First-principles data

crystal; case; theory; remark; segregation energy from an interstitial site in bulk TiN (negative if bound) (most stable site) [eV]
interstitial Al at the Σ5 (210)[001] symmetric tilt grain boundary in rock-salt TiN; one solute atom per 0.80 nm²; PBEsol; not checked against measurements; -7.56